Computed values

## orthorhombic TiSi2 [Cmcm], decohesion between adjacent (110) planes, C49 structure, axes a < c < b, cut between atomic planes 0.70 Å apart, with Ti outermost on both sides
DFT (r2SCAN) results
number of broken bonds per unit area: 40.1 per nm²
longitudinal elastic constant normal to the plane: 290 GPa

## tetragonal IrO2 [P42/mnm], decohesion between adjacent (101) planes, rutile-type structure, cut between atomic planes 0.99 Å apart, with O outermost on both sides
DFT (r2SCAN) results
number of broken bonds per unit area: 16.2 per nm²
longitudinal elastic constant normal to the plane: 534 GPa

## cubic RuAl [Pm-3m], decohesion between adjacent (311) planes, cut between atomic planes 0.45 Å apart, with Ru outermost on one side and Al on the other
DFT (r2SCAN) results
number of broken bonds per unit area: 74.6 per nm²
longitudinal elastic constant normal to the plane: 371 GPa